Simulation summary

formula; space group; system; method; remark; specific surface energy [J m⁻²]
monoclinic Au-Ag-Zn compound AuAg₅Zn₆; C2/m; (100) facet, 20.3 Å film; DFT-HSE06; doubtful: it includes the strain energy of another functional's geometry; 0.9